With r2SCAN with HSE06 band edges, we obtain for interstitial As in YAG (Y3Al5O12) (space group Ia-3d) (remark: a lower state may be missing; an unsure finite-size correction; the host's gap may be too narrow) a charge-state transition level (3+/5+) referenced to the VBM of 1.44 eV, a charge-state transition level (3+/5+) under the CBM of 4.81 eV, a charge-state transition level (1+/3+) referenced to the VBM of 3.52 eV and a charge-state transition level (1+/3+) under the CBM of 2.73 eV.
Calculations on a vacancy of S beside a vacancy of S across the layer in free-standing monolayer SnS (puckered) with r2SCAN+rVV10 + SOC (remark: such values missed their lab check) yield a charge-state transition level (0/1+) referenced to the VBM of 0.55 eV, a charge-state transition level (0/1+) under the CBM of 1.24 eV, a Fermi-level position of the +1/0 charge-state transition, with the vacuum level as zero of -4.41 eV, a charge-state transition level (1-/0) referenced to the VBM of 1.42 eV, a charge-state transition level (1-/0) under the CBM of 0.37 eV and a Fermi-level position of the 0/-1 charge-state transition, with the vacuum level as zero of -3.54 eV.
When GaAs (F-43m) is measured, the defect level above the valence band is 0.397 eV (for Au, acceptor, substitutional, DLTS) and the defect level above the valence band is 0.4 eV (for Au, acceptor, Hall effect). With DD-RSH-CAM, we obtain for Au on Ga's site in zinc-blende GaAs (space group F-43m) (remark: spin-orbit coupling matters here, and is left out; may be too deep; less sure for a partly filled d or f shell) a charge-state transition level (1-/0) referenced to the VBM of 0.56 eV, a charge-state transition level (1-/0) under the CBM of 1.02 eV, a charge-state transition level (2-/1-) referenced to the VBM of 0.85 eV and a charge-state transition level (2-/1-) under the CBM of 0.72 eV.
Calculations on W-doped 2H-MoS2 monolayer (free-standing) with W replacing Mo and a neighbouring adsorbed H atom with dielectric-dependent range-separated hybrid r2SCAN (remark: such values missed their lab check) yield a charge-state transition level (0/1+) referenced to the VBM of 1.49 eV, a charge-state transition level (0/1+) under the CBM of 1.27 eV, a Fermi-level position of the +1/0 charge-state transition, with the vacuum level as zero of -5.17 eV, a charge-state transition level (1-/0) referenced to the VBM of 2.39 eV, a charge-state transition level (1-/0) under the CBM of 0.37 eV and a Fermi-level position of the 0/-1 charge-state transition, with the vacuum level as zero of -4.27 eV.
Calculations on the point defect Cr_Hf in HfO2 (hafnium dioxide) (space group Pca21) with G0W0 from r2SCAN + r2SCAN relaxation energies (remark: less sure for a partly filled d or f shell; the host's gap may be too narrow; not converged with the cell's size; not checked against measurements) yield a charge-state transition level (1+/2+) referenced to the VBM of 0.89 eV.
Calculations on the point defect Ti_i in rhombohedral perovskite lanthanum aluminum oxide with HSE06 (remark: a lower state may be missing; less sure for a partly filled d or f shell; r2SCAN misplaces the host's 4f levels; the host's gap may be too narrow; this method missed its lab check) yield a charge-state transition level (1+/2+) referenced to the VBM of 3.69 eV, a charge-state transition level (1+/2+) under the CBM of 1.72 eV, a charge-state transition level (0/1+) referenced to the VBM of 5.01 eV and a charge-state transition level (0/1+) under the CBM of 0.41 eV.
With HSE06, we obtain for the point defect B_i in zinc-blende SiGe (alloy with ordered site occupancy, spin-only moment 0 μ_B at charge state +1, 1 μ_B at charge state 0, higher-energy metastable configuration at charge state +1) (remark: one charge is never the lowest (negative U)) a charge-state transition level (0/1+) referenced to the VBM of 0.61 eV and a charge-state transition level (0/1+) under the CBM of 0.48 eV.
With DD-r2SCAN, we obtain for the point defect N_i in alpha-quartz silicon dioxide (minimum-energy configuration at every charge state) (remark: not checked against measurements) a charge-state transition level (0/1+) referenced to the VBM of 3.78 eV, a pressure derivative of the (+1/0) level position above the valence-band maximum of 21 meV/GPa and a d[E_C − ε(+1/0)]/dP of 108 meV/GPa.
Calculations on interstitial Mg in In4AsP3 (space group P-43m) (an ordered alloy) with HSE06 + a hydrogenic model with r2SCAN's band mass (remark: a lower state may be missing; this method missed its lab check) yield a charge-state transition level (1+/2+) referenced to the VBM of 1.12 eV, a charge-state transition level (1+/2+) under the CBM of 0.03 eV, a charge-state transition level (0/1+) referenced to the VBM of 1.15 eV and a charge-state transition level (0/1+) under the CBM of 0.00 eV.
With HSE06, we obtain for the point defect W_i in Dy2O3 (dysprosium(III) oxide) (space group Ia-3) (remark: a lower state may be missing; spin-orbit coupling matters here, and is left out; less sure for a partly filled d or f shell; a charge may not be stable; the host's gap may be too narrow; this method missed its lab check) a charge-state transition level (4+/5+) referenced to the VBM of 1.82 eV, a charge-state transition level (4+/5+) under the CBM of 3.66 eV, a charge-state transition level (3+/4+) referenced to the VBM of 1.93 eV and a charge-state transition level (3+/4+) under the CBM of 3.55 eV.
Calculations on a vacancy of Sn beside a vacancy of S in free-standing monolayer 1T-SnS2 with HSE06 (remark: one charge is never the lowest in HSE06 (negative U); such values missed their lab check) yield a charge-state transition level (1-/0) referenced to the VBM of 2.59 eV, a charge-state transition level (1-/0) under the CBM of -0.07 eV and a Fermi-level position of the 0/-1 charge-state transition, with the vacuum level as zero of -4.85 eV.
Calculations on the B_Si-H_i complex in β-silicon nitride (space group P63/m) (minimum-energy configuration at every charge state) with HSE06 (remark: the pair may not be bound; not checked against measurements) yield a charge-state transition level (2-/0) referenced to the VBM of 4.10 eV, a pressure derivative of the (0/-2) level position above the valence-band maximum of 3 meV/GPa and a d[E_C − ε(0/-2)]/dP of 10 meV/GPa.
In the lab, InP (F-43m) shows a defect level above the valence band of 0.06 eV (for Cu, acceptor). Calculations on Cu on In's site in zinc-blende InP (space group F-43m) (in its lowest form at each charge) with HSE06 yield a charge-state transition level (1-/0) referenced to the VBM of 0.20 eV, a pressure derivative of the (0/-1) level position above the valence-band maximum of -1 meV/GPa and a d[E_C − ε(0/-1)]/dP of 90 meV/GPa.
Calculations on the point defect Co_i in alpha-gallia with r2SCAN with HSE06 band edges (remark: a lower state may be missing; less sure for a partly filled d or f shell; an unsure finite-size correction; the carriers may be the host's own; a charge may not be stable; the host's gap may be too narrow) yield a charge-state transition level (3+/4+) referenced to the VBM of 0.35 eV and a charge-state transition level (3+/4+) under the CBM of 4.29 eV.
With HSE06, we obtain for interstitial Al in As2Se3 (space group C2/m) (remark: a lower state may be missing; a charge may not be stable; this method missed its lab check) a charge-state transition level (1+/3+) referenced to the VBM of 0.22 eV and a charge-state transition level (1+/3+) under the CBM of 0.80 eV.
With r2SCAN+rVV10, we obtain for an adsorbed Au adatom on a free-standing single puckered layer of SnSe (remark: such values missed their lab check) a charge-state transition level (1-/1+) referenced to the VBM of 0.80 eV, a charge-state transition level (1-/1+) under the CBM of 0.59 eV and a Fermi-level position of the +1/-1 charge-state transition, with the vacuum level as zero of -3.85 eV.